DFT results

At the r²SCAN level, Sr2SnTiO6 (space group I4/m) shows a ΔE relative to P4/mmm of -17.48 meV/atom.
At the PBEsol+SOC level, the Ag-In compound AgIn (space group No. 123) (initial space group Cmmm) (remark: doubtful: it includes the strain energy of another functional's geometry) shows a ΔE relative to P4/mmm of -0.18 meV/atom.
At the GGA-PBEsol level, Pb₂SnHfO₆ (lead tin hafnium oxide) (space group No. 160) shows a ΔE relative to P4/mmm of -35.49 meV/atom and a directional harmonic mean hole mass ⟨1/mh*⟩⁻¹ of 0.890 mₑ.
At the DFT-LDA level, Ba2FeNbO6 (space group Fm-3m) (remark: doubtful: it includes the strain energy of another functional's geometry) shows a ΔE relative to P4/mmm of -6.57 meV/atom.
At the vdW-DF-cx level, MgZnO₂ (magnesium zinc oxide) (space group No. 166) shows a ΔE relative to P4/mmm of 5.20 meV/atom.
At the optB88-vdW level, RuIr (space group R-3m) (remark: doubtful: it includes the strain energy of another functional's geometry) shows a ΔE relative to P4/mmm of 22.10 meV/atom.
At the EAM (force field) level, the Ni-Fe compound NiFe (space group No. 166) shows a ΔE relative to P4/mmm of 167.2 meV/atom.
According to GGA-PBE, the Sm-La compound SmLa (space group No. 221) (remark: doubtful: it includes the strain energy of another functional's geometry) has a ΔE relative to P4/mmm of 52.00 meV/atom.
According to LAK, NaBiTe₂ (sodium bismuth telluride) (space group No. 141) (remark: doubtful: it includes the strain energy of another functional's geometry) has a ΔE relative to P4/mmm of -78.75 meV/atom.
At the r²SCAN level, Ba₂ZrTiO₆ (barium zirconium titanium oxide) (space group No. 99) shows a ΔE relative to P4/mmm of 0.00 meV/atom.
According to GGA-PBEsol, Ca2ZrTiO6 (space group P4mm) has a ΔE relative to P4/mmm of -66.38 meV/atom.
At the MACE-MPA-0 (machine-learned potential) level, Ba₂ZrHfO₆ (barium zirconium hafnium oxide) (space group No. 123) (relaxed from Pmmm) shows a ΔE relative to P4/mmm of 0.00 meV/atom.